SiOCH model surface of methylated a-SiO2 (2.8 Si-CH3/nm², 1.4 OH/nm²), tricarbonyl(trimethylenemethane)ruthenium adsorbed on a full inhibitor layer of butyltrihydroxysilane (bound by Si(nBu)(OH)3 → SiC4H11O3* + H*; 2.8 per nm²), in-plane cell area 1.45 nm² / transition-state theory on HSE06-D3(BJ)//r2SCAN+rVV10 (remark: not checked against measurements; one patch of a glass that a learned potential made; the slab may have a lower form; with estimated vibrations) / Arrhenius desorption activation energy of the intact molecule at 250 °C 0.47 eV / log10 of the rate coefficient for molecular desorption in s⁻¹ at 150 °C 11.9 / log10 of the rate coefficient for molecular desorption in s⁻¹ at 250 °C 13.0
(-111) facet of monoclinic HfO2 bearing 2.3 terminal and 2.3 bridging hydroxyl (OH) groups per square nanometer, aniline adsorbed, in-plane cell area 1.31 nm² / transition-state theory on ωB97M-V//r2SCAN+rVV10 (remark: not checked against measurements) / Arrhenius desorption activation energy of the intact molecule at 250 °C 1.70 eV / log10 of the rate coefficient for molecular desorption in s⁻¹ at 150 °C -2.1 / log10 of the rate coefficient for molecular desorption in s⁻¹ at 250 °C 1.7 / log10 of the rate coefficient for molecular desorption in s⁻¹ at 350 °C 4.3 / log10 of the rate coefficient for molecular desorption in s⁻¹ at 450 °C 6.2
clean tungsten (110) surface, bis(tert-butylimido)bis(dimethylamido)molybdenum adsorbed on a full inhibitor layer of acetylacetone (enol) (bound by Hacac → C5H7O2* + ½ H2; 2.7 per nm²), in-plane cell area 1.48 nm² / transition-state theory on r2SCAN+rVV10 (remark: not checked against measurements; with estimated vibrations) / Arrhenius desorption activation energy of the intact molecule at 250 °C 0.78 eV / log10(A_des / s⁻¹) for molecular desorption at 250 °C 19.7 / log10 of the rate coefficient for molecular desorption in s⁻¹ at 150 °C 10.4 / log10 of the rate coefficient for molecular desorption in s⁻¹ at 250 °C 12.2
NH2/NH-terminated amorphous Si3N4 (4.3 NH2/nm², 4.3 NH/nm²), tricarbonyl(trimethylenemethane)ruthenium adsorbed on a full inhibitor layer of butanal (bound by butanal → C4H8O*; 0.9 per nm²), in-plane cell area 1.16 nm² / transition-state theory on r2SCAN+rVV10 (remark: not checked against measurements; one patch of a glass that a learned potential made; the slab has a lower form; with estimated vibrations) / Arrhenius desorption activation energy of the intact molecule at 250 °C 0.64 eV / log10(A_des / s⁻¹) for molecular desorption at 250 °C 17.6 / log10 of the rate coefficient for molecular desorption in s⁻¹ at 150 °C 9.9 / log10 of the rate coefficient for molecular desorption in s⁻¹ at 250 °C 11.4 / log10 of the rate coefficient for molecular desorption in s⁻¹ at 350 °C 12.3
amorphous Al2O3 with 7.2 OH per nm², butyltrihydroxysilane adsorbed, 1.11 nm² cell / transition-state theory on HSE06-D3(BJ)//r2SCAN+rVV10 (remark: not checked against measurements; one patch of a glass that a learned potential made; the slab has a lower form) / Arrhenius desorption activation energy of the intact molecule at 250 °C 1.96 eV / log10 of the rate coefficient for molecular desorption in s⁻¹ at 150 °C -2.2 / log10 of the rate coefficient for molecular desorption in s⁻¹ at 250 °C 2.3 / log10 of the rate coefficient for molecular desorption in s⁻¹ at 350 °C 5.3 / log10 of the rate coefficient for molecular desorption in s⁻¹ at 450 °C 7.5
TiN(111) capped by 1 ML O in the next-layer N positions, with one in three O bearing H, tricarbonyl(cycloheptatriene)molybdenum adsorbed, in-plane cell area 0.93 nm² / transition-state theory on r2SCAN+rVV10 (remark: not checked against measurements) / Arrhenius desorption activation energy of the intact molecule at 250 °C 0.88 eV / log10(A_des / s⁻¹) for molecular desorption at 250 °C 18.3 / log10 of the rate coefficient for molecular desorption in s⁻¹ at 150 °C 7.8 / log10 of the rate coefficient for molecular desorption in s⁻¹ at 250 °C 9.8 / log10 of the rate coefficient for molecular desorption in s⁻¹ at 350 °C 11.1 / log10 of the rate coefficient for molecular desorption in s⁻¹ at 450 °C 12.1
clean tantalum (110) surface, HfCl4 adsorbed, in-plane cell area 1.23 nm² / transition-state theory on optB88-vdW//r2SCAN+rVV10 (remark: not checked against measurements) / Arrhenius desorption activation energy of the intact molecule at 250 °C 2.64 eV / log10 of the rate coefficient for molecular desorption in s⁻¹ at 150 °C -14.0 / log10 of the rate coefficient for molecular desorption in s⁻¹ at 250 °C -8.0 / log10 of the rate coefficient for molecular desorption in s⁻¹ at 350 °C -3.9 / log10 of the rate coefficient for molecular desorption in s⁻¹ at 450 °C -1.0
clean ruthenium (0001) surface, 1-octanethiol adsorbed, in-plane cell area 1.57 nm² / transition-state theory on r2SCAN+rVV10 (remark: crowded by its periodic images) / Arrhenius desorption activation energy of the intact molecule at 250 °C 2.68 eV / log10(A_des / s⁻¹) for molecular desorption at 250 °C 20.3 / log10 of the rate coefficient for molecular desorption in s⁻¹ at 150 °C -11.7 / log10 of the rate coefficient for molecular desorption in s⁻¹ at 250 °C -5.6 / log10 of the rate coefficient for molecular desorption in s⁻¹ at 350 °C -1.4 / log10 of the rate coefficient for molecular desorption in s⁻¹ at 450 °C 1.5
hydroxylated m-ZrO2(-111) with 4.5 bridging OH/nm², HfI4 adsorbed, in-plane cell area 1.33 nm² / transition-state theory on HSE06-D3(BJ)//r2SCAN+rVV10 (remark: not checked against measurements; includes a rearrangement of the surface) / Arrhenius desorption activation energy of the intact molecule at 250 °C 4.03 eV / log10 of the rate coefficient for molecular desorption in s⁻¹ at 150 °C -30.2 / log10 of the rate coefficient for molecular desorption in s⁻¹ at 250 °C -21.0 / log10 of the rate coefficient for molecular desorption in s⁻¹ at 350 °C -14.8 / log10 of the rate coefficient for molecular desorption in s⁻¹ at 450 °C -10.3
hydroxylated wurtzite ZnO(0001), with 5.6 bridging OH per nm², aniline adsorbed, 1.08 nm² cell / transition-state theory on HSE06-D3(BJ)//r2SCAN+rVV10 (remark: not checked against measurements; includes a rearrangement of the surface; the polar slab has an unscreened field) / Arrhenius desorption activation energy of the intact molecule at 250 °C 1.59 eV / log10 of the rate coefficient for molecular desorption in s⁻¹ at 150 °C -0.6 / log10 of the rate coefficient for molecular desorption in s⁻¹ at 250 °C 3.0 / log10 of the rate coefficient for molecular desorption in s⁻¹ at 350 °C 5.5 / log10 of the rate coefficient for molecular desorption in s⁻¹ at 450 °C 7.2
wurtzite CoO(0001) with 5.7 bridging OH per nm² (a model of native cobalt oxide), (cyclopentadienyl)trimethoxohafnium adsorbed, in-plane cell area 1.40 nm² / transition-state theory on HSE06-D3(BJ)//r2SCAN+rVV10 (remark: not checked against measurements; includes a rearrangement of the surface) / Arrhenius desorption activation energy of the intact molecule at 250 °C 1.94 eV / log10 of the rate coefficient for molecular desorption in s⁻¹ at 150 °C 0.5 / log10 of the rate coefficient for molecular desorption in s⁻¹ at 250 °C 5.0 / log10 of the rate coefficient for molecular desorption in s⁻¹ at 350 °C 7.9 / log10 of the rate coefficient for molecular desorption in s⁻¹ at 450 °C 10.1
clean copper (111) surface, (ethylcyclopentadienyl)(pyrrolyl)ruthenium adsorbed, in-plane cell area 0.88 nm² / transition-state theory on rev-vdW-DF2//r2SCAN+rVV10 (remark: this method missed its lab check on desorption; a lower, reacted state exists; crowded by its periodic images) / Arrhenius desorption activation energy of the intact molecule at 250 °C 1.21 eV / log10 of the rate coefficient for molecular desorption in s⁻¹ at 150 °C 3.6 / log10 of the rate coefficient for molecular desorption in s⁻¹ at 250 °C 6.4 / log10 of the rate coefficient for molecular desorption in s⁻¹ at 350 °C 8.2 / log10 of the rate coefficient for molecular desorption in s⁻¹ at 450 °C 9.6
Cu2O(100) with 5.6×10¹⁴ cm⁻² bridging OH (copper native oxide model), (cyclopentadienyl)tris(dimethylamido)hafnium adsorbed, in-plane cell area 1.43 nm² / transition-state theory on rev-vdW-DF2//r2SCAN+rVV10 (remark: not checked against measurements) / Arrhenius desorption activation energy of the intact molecule at 250 °C 0.86 eV / log10 of the rate coefficient for molecular desorption in s⁻¹ at 150 °C 9.3 / log10 of the rate coefficient for molecular desorption in s⁻¹ at 250 °C 11.3 / log10 of the rate coefficient for molecular desorption in s⁻¹ at 350 °C 12.6
bare Mo(110), tricarbonyl(trimethylenemethane)ruthenium adsorbed on a full inhibitor layer of (dimethylamino)trimethylsilane (bound by SiMe3(NMe2) → SiC5H14N* + ½ H2; 2.0 per nm²), less one molecule per cell,, 1.54 nm² cell / transition-state theory on optB88-vdW//r2SCAN+rVV10 (remark: not checked against measurements; the adsorbed molecule has taken so much charge that it has all but reacted; with estimated vibrations) / Arrhenius desorption activation energy of the intact molecule at 250 °C 5.06 eV / log10 of the rate coefficient for molecular desorption in s⁻¹ at 150 °C -40.4 / log10 of the rate coefficient for molecular desorption in s⁻¹ at 250 °C -28.9 / log10 of the rate coefficient for molecular desorption in s⁻¹ at 350 °C -21.1